Calculated properties

A Zn atom (bonded to 4 O; 2.99 Å from the defect) at an O vacancy (charge 0; the missing O was bonded to 1 In, 1 Ga and 1 Zn; nearest metals In at 1.4 Å, Ga at 1.6 Å, Zn at 2.3 Å, Zn at 2.8 Å and Zn at 3.0 Å) in amorphous InGaZnO4 was studied in r2SCAN meta-GGA (remark: such values missed their lab check; a learned potential made the glass), where its quadrupole coupling C_Q of ⁶⁷Zn equals 30.0 MHz and its field-gradient asymmetry η equals 0.73.